{"formula": "YAl3N4", "sg": "Cm", "case": "Re on Y's site, an ordered alloy", "xc": "r2SCAN meta-GGA", "remark": "the spin is unsure", "on-site magnetic moment of Re in the +1 charge state, integrated over the PAW sphere [Bohr magnetons]": 0.84}